DFT results

| Compound | Space group | System | Method | Remark | Result |
|---|---|---|---|---|---|
| BaSrGa2F10 | C2 | - | DFT-LDA | doubtful: it includes the strain energy of another functional's geometry | formation energy per atom -3.47 eV per atom |
| MgAu₅Al | P4/mmm, tetragonal | neutral vacant Au site (VAu) (11-fold site), 28-atom simulation cell, with respect to the elemental phases | rSCAN | doubtful: it includes the strain energy of another functional's geometry | formation energy 0.90 eV |
| Sn₂PtSe₆ | R3̄, rhombohedral | free-standing 2D crystal, 1 ML | GLLB-SC | - | effective mass of electrons 0.63 m_0 |
| (112̄0)-oriented Mg₂Cd₂S₃Te surface | P3m1, trigonal | thickness t = 10.5 Å | GGA-PBEsol | - | conduction band minimum below the vacuum level 3.83 eV |
| (110)-oriented CoVO₄ surface | Cmcm, orthorhombic | thickness t = 13.5 Å | SevenNet-0 (machine-learned potential) | - | surface energy γ 1.09 J m-2 |
| LaY₅Ta₂O₁₄ | P1, triclinic | near configuration | HSE | - | closest separation of the La atom pair 3.738 Å |
| (110)-oriented Zr₃Mn₂Zn surface | P4/mmm, tetragonal | thickness t = 6.8 Å | GGA-PBEsol | - | electronic density of states near the Fermi level (within about 0.2 eV) 1.100 states/eV per atom; DOS spin polarization near EF -39.20 %; maximum atom-resolved spin moment 2.178 μ_B |
| (112̄0)-oriented YPd₂ZnGa₂ surface | P3̄m1, trigonal | thickness t = 6.4 Å | HSE | doubtful: it includes the strain energy of another functional's geometry | surface energy γ 1.28 J m-2 |
| InBi | P2/m, monoclinic | - | HSE | - | calculated band gap 0.00 eV |
| Ag₂InGaTe₄ | I4̄2m, tetragonal | - | HSE | - | lattice parameter a 6.285 Å; cell length c 13.15 Å; density ρ 5.823 g/cc; avg. NN distance rNN 2.710 Å; shortest interatomic distance 2.654 Å |
| Nb₄Sn₃ | I4/mmm, tetragonal | - | GGA-PBEsol | - | elastic constant C33 230.6 GPa; elastic constant C44 79.95 GPa; Poisson's ratio (Voigt–Reuss–Hill average) 0.282; longitudinal sound speed in the polycrystalline material 5.262 km s⁻¹; transverse wave speed cT in a polycrystalline solid 2.898 km s⁻¹; Debye temperature from elastic constants 359.3 K |
| Bi₄As₂S₃ | P3̄m1, trigonal | Br replacing S (BrS) (3-fold site), 1-in-12 replacement | r2SCAN+D3(BJ) | - | ΔE_sub -0.06 eV |
| (100)-oriented SrRuGe₃ surface | I4mm, tetragonal | thickness t = 11.1 Å | HSE | doubtful: it includes the strain energy of another functional's geometry | surface energy γ 0.95 J m-2 |
| TlSe-type InGaTe2 | I4/mcm | - | TM | doubtful: it includes the strain energy of another functional's geometry | formation energy per atom -0.28 eV per atom |
| spinel ZnGa₂O₄ | Fd3̄m, cubic | Hf replacing Ga (HfGa), 1-in-8 replacement | r²SCAN | - | lattice parameter a 8.459 Å; average bond length at the dopant site (6 nearest neighbors) 2.085 Å; change in cell volume per atom 4.783 % |
| ilmenite-type CdSnO₃ | - | neutral vacant Cd site (VCd), 40 atoms per supercell | r²SCAN | - | average outward breathing displacement of the defect's nearest neighbours 0.091 Å; largest host-atom relaxation distance 0.153 Å |
| La5NS4 | R-3m | (11-20) surface, 4.0 Å film | r2SCAN+SOC | - | calculated band gap 0.00 eV |
| InGa₆P₃Sb₄ | Cm, monoclinic | neutral interstitial In (Inᵢ), 42-atom simulation cell, with respect to the elemental phases | r²SCAN | doubtful: a label or description may not fit the structure that was computed | formation energy 1.73 eV |
| Na3Sr3AsPSb | P-6 | - | MACE-MPA-0+D3(BJ) (machine-learned potential) | - | VRH shear modulus G 26.20 GPa; modulus of elasticity (Hill average) 64.47 GPa; max. Γ phonon freq. (computed cell) 215.6 cm⁻¹; energy relative to the composition-weighted average of Na₃Sr₃P₂Sb and Na₃Sr₃As₂Sb in their P6̄2m forms 1.091 meV per atom; Poisson's ratio (Voigt–Reuss–Hill average) 0.231; longitudinal sound speed in the polycrystalline material 4.411 km s⁻¹ |
| Zr₆VNiO₂ | Amm2, orthorhombic | - | EV93 | - | net magnetization 0.13 μB/atom |
| chalcopyrite AgGaS₂ | I4̄2d, tetragonal | Cr replacing Ag (CrAg), 1-in-8 replacement | DFT-LDA | doubtful: it includes the strain energy of another functional's geometry | ΔE_sub 0.89 eV |
| Y₃Cu₄Si₂ | C2/m, monoclinic | - | r²SCAN | - | mean atomic volume 18.5 Å^3/atom |
| (010)-oriented PdNiSn₄ surface | P2₁/c, monoclinic | thickness t = 13.9 Å | HSE03 | doubtful: it includes the strain energy of another functional's geometry | surface energy γ 0.69 J m-2 |
| ScAsS | P4/nmm, tetragonal | - | SCAN+rVV10 | - | calculated band gap 0.00 eV |